| Formula | Symmetry | Case | Method | Calculated VBM–CBM gap [eV] | measured |
|---|---|---|---|---|---|
| ordered GeS0.5Se0.5Te | P3m1 | keeping the Sn2SSeTe2 lattice | HISS | 0.0 | - |
| ordered ZnS0.25Te0.75 | R3m | - | DFT-HSE06 | 1.4 | - |
| CsNbCl6 | R-3 | at 4 GPa | LDA (VWN) | 2.1 | - |
| Sn2C | I-4m2 | - | HSE03+SOC | 0.0 | - |
| CoPt8 | I4/mmm | pressurized to 5 GPa | HSEsol | 0.0 | - |
| c-boron nitride | - | - | DFT (LDA) | 4.4 | band gap = 6.4 eV (zincblende, 300 K, indirect) |
| V2ZnN | P63/mmc | keeping the Ti2ZnN lattice | DFT-HSE06 | 0.0 | - |
| YPd | Cmcm | - | DFT-HSE06 | 0.0 | - |